compound & symmetry & case & method & remark & result \\
\hline
(101)-oriented Ti$_{5}$ZnSb$_{2}$ surface & I4/mcm, No. 140 & 11.4 Å thick film & r2SCAN+SOC & - & average DOS within approximately ±0.2 eV of the Fermi level 0.939 states/eV per atom \\
(110)-oriented Fe$_{5}$Co$_{3}$PdNi surface & P4mm, No. 99 & 3.8 Å thick film & DFT-r2SCAN & - & average DOS within approximately ±0.2 eV of the Fermi level 0.521 states/eV per atom; spin polarization ratio near the Fermi energy -46.36 %; largest local spin magnetic moment μ$_{spin}$ 3.311 Bohr magnetons \\
(11-20)-oriented Mg$_{4}$IrRhGe$_{2}$ surface & P-6m2, No. 187 & 8.5 Å thick film & DFT-PBEsol & doubtful & average DOS within approximately ±0.2 eV of the Fermi level 0.433 states/eV per atom \\
(010)-oriented YAu$_{6}$Al surface & C2/m, No. 12 & 6.5 Å thick film & DFT-HSE06 & - & average DOS within approximately ±0.2 eV of the Fermi level 0.305 states/eV per atom \\